Q: What does DFT (r2SCAN) give for N at the Σ7(321)[$\bar{1}$11] symmetric tilt GB in bcc W (1.06 solutes per nm² of boundary) (remark: this method missed its lab check)?
A: The segregation energy at the most stable site, relative to the most stable site in bulk W (negative = bound) is -2.30 eV.